First-principles data

We ran r²SCAN+rVV10 on AgInTeSe (space group I2_12_12_1) and found that its bulk modulus B is 48 GPa.

We ran r²SCAN, from the elastic constants on Th(TeO3)2 (space group P2_1/c) and found that its longitudinal sound velocity vl (polycrystalline average) is 3.49 km/s, its polycrystalline shear wave velocity vs is 2.00 km/s and its elastic Debye temperature is 256 K.

We ran r²SCAN on PdAuO2 (space group C2/m) and found that its G is 34 GPa and its Young's modulus is 94 GPa.

We ran r²SCAN on ZnBe2Te3 (space group Imm2) and found that its average volume per atom is 24.5 A^3/atom.